Calculated properties

Calculations on Rh2HfSc2 (P-3m1) with DFT (LDA) yield a volume of 18.7 Å³ per atom. With hybrid DFT (HSE06), we obtain for Pb7S2Se2Te3 (C2/m) a formation energy of -0.52 eV per atom.